Computed values

- cinnabar-type cadmium telluride, -1.2% biaxial strain in the (10-10) plane: Stillinger-Weber (force field) energy relative to the unstrained structure 1.010 meV/atom, avg. in-plane stress (+ = tension) -0.419 GPa